hexagonal Ti4InBiN2(11-20) surface (#187), 8.0 Å thin film by r²SCAN+SOC => average DOS within approximately ±0.2 eV of the Fermi level 0.618 states/eV per atom
In3Sn (I4/mmm) by optPBE-vdW => average DOS within approximately ±0.2 eV of the Fermi level 0.469 states/eV per atom, average band velocity magnitude at EF 12.62 10⁵ m/s
rhombohedral SrPd2Al(11-20) surface (#166), 8.7 Å thin film by optPBE-vdW => average DOS within approximately ±0.2 eV of the Fermi level 0.520 states/eV per atom
hexagonal Mg3RuRh2Sn3(10-10) surface (#189), 19.5 Å thin film by HSE => average DOS within approximately ±0.2 eV of the Fermi level 0.378 states/eV per atom
monoclinic Sr5Si4 (#12) by GGA-PBEsol => average DOS within approximately ±0.2 eV of the Fermi level 0.408 states/eV per atom, VRH shear modulus G 26.45 GPa, Young's modulus (Voigt–Reuss–Hill average) 64.49 GPa, Poisson's ratio (Voigt–Reuss–Hill average) 0.219, longitudinal sound velocity vl (polycrystalline) 4.535 km s⁻¹, speed of sound (shear waves, polycrystal) 2.720 km s⁻¹
MgLaAgIn (F-43m), (110) surface, 12.9 Å film by r²SCAN+SOC => average DOS within approximately ±0.2 eV of the Fermi level 0.522 states/eV per atom
La2RhSn4 (Amm2) by r²SCAN => average DOS within approximately ±0.2 eV of the Fermi level 0.502 states/eV per atom
MnFe2Ge (F-43m), (110) surface, 6.0 Å film by DFT-LDA => average DOS within approximately ±0.2 eV of the Fermi level 1.051 states/eV per atom, spin polarisation in the vicinity of the Fermi level -16.24 %, largest atomic spin magnetic moment 2.964 μ_B
tetragonal MoRu2Si(110) surface (#123), 8.1 Å thin film by r²SCAN+SOC => average DOS within approximately ±0.2 eV of the Fermi level 0.701 states/eV per atom
rocksalt gallium(II) telluride(110) surface (#225), 4.1 Å thin film by TASK => average DOS within approximately ±0.2 eV of the Fermi level 0.296 states/eV per atom
hexagonal Ca3WN3(0001) surface (#176), 5.0 Å thin film by DFT-LDA => average DOS within approximately ±0.2 eV of the Fermi level 0.648 states/eV per atom
hexagonal Ti4SiC2Sb(11-20) surface (#187), 6.2 Å thin film by optPBE-vdW => average DOS within approximately ±0.2 eV of the Fermi level 0.674 states/eV per atom